First-principles data

HgCdSSe (R3m), -0.5% uniaxial strain along [0001]
functional: PBE
strain energy per atom: 0.139 meV atom⁻¹
uniaxial stress (+ tensile, − compressive): -0.291 GPa

SnCdSeTe (R3m)
functional: PBE
average volume per atom: 28.5 Å³ per atom

intermetallic Ti2W3 (Fmmm), -2.25% biaxial strain in the (010) plane, other dimensions held
functional: PET-MAD-S 1.6 (machine-learned potential)
strain energy per atom: 21.18 meV atom⁻¹
half-trace of the in-plane stress tensor (compression negative): -9.925 GPa

intermetallic Er2GdAl2 (Pnnm)
functional: PBE+U
unit cell dimension a: 8.198 angstrom
lattice constant b: 8.226 angstrom
unit cell dimension c: 7.613 angstrom